Calculated properties

Hf2N2S in P-3m1 was studied in r2SCAN+rVV10, where its K_0 equals 182 GPa.
Within DFT (r2SCAN), ScFe4Zn in P6_3mc is found to have a K_0 of 125 GPa.
Within DFT (r2SCAN), CsLa4As2Te3 in R-3m is found to have a K_0 of 44 GPa.
Bi6Zn2Te4Se2S5 in P3m1 was studied in r2SCAN+rVV10, where its K_0 equals 38 GPa.
Within DFT (r2SCAN), Mg3Zn16AlO(OH)20F19 in P1 is found to have a K_0 of 108 GPa.
Within DFT (r2SCAN), LaRu2SbN in Cmcm is found to have a K_0 of 149 GPa.
Within DFT (r2SCAN), Mn2AlTe4 in Fd-3m is found to have a K_0 of 52 GPa.
Hf4TiC5 in I4/m was studied in DFT (r2SCAN), where its K_0 equals 246 GPa.